DFT results

formula, system, theory, remark, switching barrier [meV per formula unit], "energy of the reversed state relative to the start, with the dopants left in place [meV per formula unit]", spontaneous polarization (half the charge switched along c) [μC/cm²]
"GaN (wurtzite), In content 16.7% of cation sites", "(0001) epitaxial film, biaxial strain of -1%, alloy modelled by one Ga40In8N48 SQS, spatially uniform P reversal passing through hexagonal BN-like layers", r2SCAN+rVV10, not checked against measurements, 601.8, 0.2, 133.0